First-principles data

an isolated pair of neutral He and Sn atoms, lowest electronic state found, spin-unrestricted by scalar-relativistic r2SCAN -> mean-square total spin ⟨S²⟩ at a distance of 1.4 Å 2.01, mean-square total spin ⟨S²⟩ at a distance of 1.5 Å 2.01, mean-square total spin ⟨S²⟩ at a distance of 1.6 Å 2.01, mean-square total spin ⟨S²⟩ at a distance of 1.8 Å 2.01, mean-square total spin ⟨S²⟩ at a distance of 2 Å 2.01, mean-square total spin ⟨S²⟩ at a distance of 2.2 Å 2.01
gas-phase reaction SiH2Br2 → SiHBr + HBr by CCSD(T)//PBE0-D3(BJ) -> enthalpy change of the reaction at 298 K 266.8 kJ/mol